Calculated properties

## MgLi2SiSe4 (I-42m)
DFT-HSE06 results
enthalpy of formation: -1.1 eV atom⁻¹

## orthorhombic MnFe3Co2Ni4 (Pmm2, orthorhombic)
DFT-r2SCAN results
remark: doubtful
shear sound speed (polycrystalline): 2.692 km s⁻¹
Debye characteristic temperature from elastic data: 400.8 K

## rhombohedral InBiO2 (R-3m, rhombohedral)
DFT-PBEsol results
enthalpy of formation: -1.3 eV atom⁻¹

## tetragonal Ti4VN4 (I4/m, tetragonal), Mn-for-vanadium substitution, 1 in 4
DFT-HSE06 results
remark: doubtful: it includes the strain energy of another functional's geometry
substitution energy: 1.4 eV

## Sr2CrN3 (P-1), (001) surface, 6.0 Å film
DFT-r2SCAN results
surface energy γ: 1.0 J m⁻²

## In2Pd4SnSbBi2 (Cm)
r2SCAN+SOC results
remark: doubtful: it includes the strain energy of another functional's geometry
enthalpy of formation: -0.3 eV atom⁻¹

## monoclinic Ca2Cu2Ga(010) (C2/c, monoclinic), 5.6 Å film
DFT-PBEsol results
surface energy γ: 0.9 J m⁻²

## tetragonal In3BiTe4 (I4/mmm, tetragonal), neutral In-on-Te antisite defect (next to 2 Bi and 4 In), 32-atom cell, from the pure elements
DFT-HSE06 results
remark: doubtful: it includes the strain energy of another functional's geometry
formation energy: 0.6 eV